Simulation summary

formula  case  method  remark  result
first intermediate in the aqueous cleavage of the Si-O bond of Si(OH)2F-OSi(OH)3 (a cluster model of SiO2) by acetic acid  3 further explicit waters, etchant at 1 mol/L, associative path; at this point: adduct  ωB97M-V/SMD//B3LYP-D4  -  Si-O Wiberg bond order (bond to the leaving group) 0.69; intrinsic atomic orbital charge on the central Si 1.93 e; intrinsic atomic orbital charge on the leaving O -1.02 e
bare W(110)  HfCl4 adsorbed on a full inhibitor layer of dichlorodimethylsilane (bound by SiMe2Cl2 → SiC2H6* + 2 Cl*; 2.0 per nm²), 1.48 nm² cell, gas at 10 Pa  transition-state theory on r2SCAN+rVV10  not checked against measurements; the inhibitors move aside, over an unknown barrier; with estimated vibrations  log10 of the equilibrium fractional coverage by the intact molecule, ignoring reactions (250 °C) -3.7